[DFT-r2SCAN] Ge₃IrNi₄Y₂ [P4̄m2]: bulk modulus B = 147 GPa
[DFT-r2SCAN] SnB5O7F3 [Cmc21]: electron effective mass m* = 3.40 m₀
[r2SCAN+rVV10] Cl₅HgKPb [C2/c]: ⟨q_Bader⟩(K) = 0.88 e, ⟨q_Bader⟩(Pb) = 1.34 e, ⟨q_Bader⟩(Hg) = 0.90 e, ⟨q_Bader⟩(Cl) = -0.62 e
[r2SCAN+rVV10] Br₆K₂Pt [C2/m]: energy separation ΔE to the next valence band = 0.01 eV